formula; space group; case; method; remark; result; experimental value
(110)-oriented NbCo2Ga surface; Fm-3m, No. 225; 4.2 Å film; DFT-PBEsol; -; net magnetic moment 0.0 μB/atom; -
MnS2; -; sheet; HISS; -; "computed widest gap near the Fermi level 1.150 eV; computed gap between filled and empty levels 1.150 eV; largest spin moment on one atom 3.569 μB"; -
(110)-oriented TaMnRuGa surface; F-43m, No. 216; 8.5 Å film; PBEsol+DMFT; -; "largest lasting moment of a d shell in the paramagnet 3.131 μB; largest instantaneous moment of a d shell 3.371 μB"; -
chalcopyrite AgInTe2; -; substitutional iron on the indium site, 1 in 10; PBEsol+SOC; doubtful: the moment doesn't fit the electron count, so bands are partly filled on this k-mesh; "net spin moment of the cell 4.493 μB; largest spin moment on one atom 3.278 μB; largest orbital moment on one atom, in size 0.164 μB"; -
PdTe2; P-3m1; Ag substituting for Pd, 1 in 9; DFT-PBEsol; -; density of states within about 0.4 eV of the Fermi level 0.488 states/eV per atom; -
LaPdAuSn2; P4/nmm, No. 129; neutral tin-on-palladium antisite defect, 30-atom cell, from the pure elements; DFT-PBEsol; -; formation energy 1.7 eV; -
B2 ScZn; Pm-3m; -; r²SCAN+D3(BJ)-ATM; -; computed band gap 0.0 eV; -
TiV; P4/nmm, No. 129; -; DFT-HSE06; -; computed band gap 0.0 eV; -
(001)-oriented SrCuS2 surface; Cmcm, No. 63; 4.5 Å film; DFT-PBEsol; -; electron affinity 4.6 eV; -
stannite-type Cu2ZnSiTe4; -; substitutional bismuth on the tellurium site, 1 in 16; DFT-PBEsol; doubtful; substitution energy 1.1 eV; -
Zn6S3SeTe2; Cm, No. 8; neutral zinc vacancy defect (site 3 of 6), 24-atom cell, from the pure elements; PET-OMat-S (machine-learned potential); -; formation energy 2.7 eV; -
(100)-oriented WMo surface; P4/nmm, No. 129; 6.7 Å film; DFT-r2SCAN; -; work function 4.8 eV; -
KNaZnSe2; C2/c; (001) surface, 8.1 Å film; DFT-HSE06; -; surface energy 0.3 J/m2; -
(100)-oriented CaNiSiGe2 surface; I4mm, No. 107; 6.3 Å film; vdW-DF-cx; doubtful: it includes the strain energy of another functional's geometry; surface energy 1.1 J/m2; -
MgTe; R-3m; sheet, 4 layers; DFT (LDA); -; electron affinity 3.5 eV; -
ZrNb2Al; P4/mmm, No. 123; substitutional tin on the aluminum site, 1 in 8; DFT-HSE06; -; density of states within about 0.4 eV of the Fermi level 0.708 states/eV per atom; -
Hf2VS6; R-3, No. 148; -; r²SCAN+D3(BJ); -; net magnetic moment 0.1 μB/atom; -
MnFe5Co6; Immm, No. 71; neutral interstitial boron, 24-atom cell; DFT-PBEsol; -; "density of states within about 0.4 eV of the Fermi level 0.760 states/eV per atom; spin polarisation near the Fermi level -40.12 %; net spin moment of the cell 51.07 μB; largest spin moment on one atom 2.747 μB"; -
Y2Pt2In3; C2/m, No. 12; -; revTPSS; -; density of states within about 0.4 eV of the Fermi level 0.606 states/eV per atom; -
MgZr2Ti; P4/mmm; (110) surface, 4.3 Å film; DFT-r2SCAN; -; "mean distance to the nearest neighbour 2.829 Å; distance between the film's outermost nuclei 2.056 Å; shortest distance between two atoms 2.728 Å"; -
MgZr6N; P-1, No. 2; neutral magnesium-on-zirconium antisite defect (12-fold site), 24-atom cell, from the pure elements; DFT-r2SCAN; -; formation energy 0.7 eV; -
minium (Pb3O4); -; substitutional rhodium on the lead site (6-fold site), 1 in 12; DD-r²SCANH; doubtful: the result may have an error that comes from the set-up or the analysis; "computed widest gap near the Fermi level 1.290 eV; computed gap between filled and empty levels 1.290 eV"; undoped Pb3O4 (red lead, P42/mbc): band gap 2.25 eV
Ga2Al4As5Sb; Cm; Si substituting for As (site 2 of 5), 1 in 15; AK13; -; "computed widest gap near the Fermi level 1.729 eV; computed gap between filled and empty levels 0.000 eV"; -
AgAl3As2Te2; P-4m2; I substituting for Te, 1 in 8; DFT-PBEsol; doubtful; substitution energy 0.8 eV; -